crystal, space group, system, method, remark, result, experiment
DyIrSi₃, "I4mm, #107", -, r²SCAN, -, density 8.60 g/cm³; energy above competing phases 3 meV/atom; states at Fermi level 0.25 per eV per atom, -
SbTeTh, "P4/nmm, #129", -, r²SCAN, -, resistivity at 300 K of a square wire 8 nm wide in r2SCAN 41.4 μΩ cm, -
AuCTa₂, "P6₃/mmc, #194", -, r²SCAN, -, phonon-limited resistivity at 300 K along the best direction in r2SCAN 18.73 μΩ cm, -
Be₃Ru, "P6₃/mmc, #194", -, r²SCAN, -, calculated band gap 0.00 eV, -
rubidium germanium trichloride (RbGeCl₃), "P2₁/m, #11", -, "HSE06, of the electrons alone, at long wavelengths", -, birefringence 0.095; refractive index 1.635, -
O₂S₂Sb₂Sr, "P1̄, #2", -, "r2SCAN+rVV10 with independent particles and HSE06's gap, at long wavelengths", -, long-wave birefringence by independent particles 0.968; long-wave refractive index by independent particles 2.92, -
thallium magnesium trichloride (TlMgCl₃), "P6₃/mmc, #194", -, r2SCAN+rVV10, without LO-TO splitting, highest zone-center phonon 369 cm-1, -
Cu₂GaZn, "Fm3̄m, #225", -, PBEsol, -, magnetic moment 0.00 μB/atom, -
Se₅Ta₃Te, "Cm, #8", -, r2SCAN+rVV10, -, highest plasma frequency of any direction 3.13 eV; mean plasma frequency within the layers 2.37 eV, -
CsPdTe₂, "Cmce, #64", temperature: 300, r2SCAN+rVV10, -, lattice thermal conductivity along c at 300 K by the Boltzmann equation in r2SCAN 0.42 W/(m K), -
Cd₂CuI₅, "Cmcm, #63", -, r2SCAN+rVV10, or more, hole mass in the heaviest direction 50 mₑ, -
BaCaPt, "Pnma, #62", "wavelength: 633, thickness: 10", "PBEsol, from the optical spectrum", -, plasma energy of the free electrons 2.17 eV, -
Sb₄Sr, "Im3̄m, #229", -, r2SCAN+rVV10, -, density 5.44 g/cm³; energy above competing phases 658 meV/atom; cohesive energy 2.46 eV/atom; states at Fermi level 0.63 per eV per atom, -
NaO₆RbTa₂, "Pmm2, #25", -, r²SCAN, without LO-TO splitting, highest zone-center phonon 897 cm-1, -
PtRhSBr5, P-1, -, r2SCAN+rVV10, -, formation energy -0.46 eV/atom, -
Sr3Zr2O7, Cmc21, gap: G0W0, G₀W₀@r2SCAN, -, "calculated least direct gap by G0W0, before the exciton 6.08 eV", -
Cs2AgHgBr6, I4/mmm, -, r2SCAN+rVV10, -, formation energy -1.13 eV/atom, -
monoclinic cadmium dihydroxide, -, -, r2SCAN+rVV10, -, formation energy -1.19 eV/atom, "Cd(OH)2 (hexagonal, P-3m1): formation enthalpy -560.7 kJ/mol (298 K)"
Sr2La2Sb3, Fdd2, -, "PBEsol, quasi-harmonic to first order", -, mean linear thermal expansion from 300 to 1000 K by PBEsol 14.2 10⁻⁶/K; mean linear thermal expansion at 300 K by PBEsol 13.9 10⁻⁶/K; mean Grüneisen parameter at 300 K by PBEsol 1.48; thermal pressure coefficient at 300 K by PBEsol 1.86 MPa/K, -
AuPbTl, "Fmmm, #69", -, r²SCAN, -, calculated band gap 0.00 eV, -
CdCs₂Ge₄, "Imm2, #44", "gap: HSE06, wavelength: 1550, thickness: 500", "r2SCAN+rVV10 with independent particles and HSE06's gap, at long wavelengths", -, long-wave refractive index by independent particles 2.72; long-wave birefringence by independent particles 0.611, -
La₃N₁₁Si₆, "P4bm, #100", -, r²SCAN, -, magnetic moment 0.00 μB/atom, -
ZrSnO4, Pmmm, -, r2SCAN+rVV10, -, magnetic moment 0.00 μB/atom, -
As₈CuPt₃, "R3̄, #148", -, r²SCAN, -, width of the hyperbolic range of photon energy 0.00 eV; chroma C* 2; lightness L* 77; redness a* 1; yellowness b* -2; least plasma energy over polarisations 2.68 eV, -